rev-vdW-DF2 run on In substituting for one Ti atom at a depth of 0.8 Å in Si/Ti-terminated TiSi(210), in the b < c < a setting, In leaves the lattice site during relaxation finished: h_In above the clean-surface top atomic plane = 0.10 Å, off-site relaxation distance of indium = 0.94 Å, d_min(In–Si) = 2.68 Å, d_min(In–Ti) = 3.13 Å, In Bader charge = 0.27 e, greatest distance moved by a host atom = 0.21 Å